At the r²SCAN level, LiNbO3-type ZnSnO<sub>3</sub> (#161) shows a magnetization M of 0.0 μ_B/atom.
According to r²SCAN, Zr<sub>2</sub>Sn (#194) has a mass density of 7.55 g/cm3, an atomisation energy per atom of 5.41 eV per atom and an electronic density of states at the Fermi level N(E<sub>F</sub>) of 0.242 per eV per atom.
According to r²SCAN, SrGa<sub>2</sub>As<sub>2</sub>O<sub>7</sub> (#155) has a mass density of 4.18 g/cm3, an energy relative to competing phases of 10 meV atom⁻¹ and an atomisation energy per atom of 4.77 eV per atom.
According to r2SCAN+D4, IrTe<sub>6</sub>Br<sub>3</sub> (#167) has a computed electronic band gap of 1.3 eV.
According to r²SCAN, RbHg(CO<sub>3</sub>)F (#174) has a formation energy per atom of -1.6 eV per atom.
According to r2SCAN+rVV10, Li<sub>2</sub>CdBr<sub>4</sub> (#121) has a mass density of 3.78 g/cm3, an energy relative to competing phases of 50 meV atom⁻¹ and an atomisation energy per atom of 2.89 eV per atom.
According to r2SCAN+rVV10, SbPO<sub>4</sub> (#11) has a mass density of 4.46 g/cm3 and an atomisation energy per atom of 5.02 eV per atom. Experiment gives it a density of 4.45 g/cm³ (X-ray density).
At the GGA-PBEsol level, WTcIr2 (Pmm2) shows a 300 K nanowire resistivity for a square cross section 8 nm on a side of 14.6 uOhm cm.